low-density amorphous InGaZnO4 (5.53 g/cm³), O atom (bonded to 1 In, 1 Ga and 1 Zn; 3.54 Å from the defect) at interstitial H (charge -1; as H on metal; nearest metals In at 1.7 Å, Zn at 2.7 Å, In at 2.7 Å, Zn at 3.9 Å and Ga at 3.9 Å); r²SCAN (remark: such values missed their lab check; a learned potential made the glass; usually not the lowest form at this charge; includes a lasting rearrangement of the glass); quadrupole coupling C_Q of ¹⁷O 4.82 MHz; field-gradient asymmetry η 0.44
alpha-quartz silica (#154), N_O–B_Si complex, charge +1, C1 symmetry, local vibrational mode: the highest of 3; r²SCAN (remark: its lab check passed, but had no case like this); harmonic wavenumber 1508 cm-1; harmonic wavenumber (¹⁰B in place of ¹¹B at the defect's B) 1556 cm-1
beta-silicon nitride (#176), point defect Pt_i, charge -1, spin 1/2, about C3h symmetry, nucleus: N with 3 Si at 1.73 to 1.74 Å, 5.42 Å from the atom with the most spin, mean of 6 alike; r²SCAN on HSE06 geometries (remark: this charge is never the stable one; in a test radical the isotropic part was over 25% off the all-electron value); isotropic ¹⁴N hyperfine coupling a 1.04 MHz; axial ¹⁴N hyperfine coupling b (A∥ = a + 2b) 0.13 MHz
hydroxylated m-HfO2(-111) with 2.3 terminal and 2.3 bridging OH groups per nm², reaction O-H* + O-HfCl3* → (O)2HfCl2* + HCl (later ligand exchange; following O-H* + HfCl4 → O-HfCl3* + HCl; the grafted Hf is bonded to two O and one OH of the surface), slab model with a 1.31 nm² lateral cell; ωB97M-V//r²SCAN+rVV10 (remark: not checked against measurements); reaction energy (to the separated products) 2.19 eV; reaction energy (to the adsorbed products, before desorption) 1.62 eV; desorption energy of the gaseous product 0.57 eV